With PBEsol ΔSCF on r2SCAN+rVV10 geometries, we obtain for a surface Al atom (bonded to F and 2 O, and to F of the adsorbate; 1.0 Å below the adsorbate-free surface's top heavy atom) beside intact adsorbed WF6 on a-Al2O3 (7.2 F/nm²) (surface coverage 0.90 nm⁻²) (remark: its lab check passed, but had no case like this; one small patch, and a learned potential made the glass; the surface is metastable, as it has a lower form; its calibration, in a metal, may not carry over; a bond of the surface opens) an Al 2p3/2 binding energy (referenced to the vacuum level of the adsorbate-free surface, calibrated to one measured line) of 81.04 eV.